First-principles data

compound; system; functional; remark; A(⁹¹Zr) principal value (smallest in magnitude) [MHz]; intermediate-magnitude principal value of the ⁹¹Zr hyperfine tensor [MHz]; largest-magnitude principal value of the ⁹¹Zr hyperfine tensor [MHz]
monoclinic ZrO2; O vacancy paired with a La-for-Zr substitution (V_O–La_Zr), charge -2, spin 1/2, on the O site with 3 Zr at a mean 2.09 Å, about C1 symmetry, nucleus: Zr with 7 O at 2.11 to 2.26 Å, 3.27 Å from the atom with the most spin; HSE06; "hardly checked against measurements for such a metal; much of the isotropic part may be the PAW potential's error; the isotropic part is numerically unsure by about 3 MHz; the orbital term is left out, and may be large; the isotropic part lacks core polarization"; 14.3; 30.8; 34.6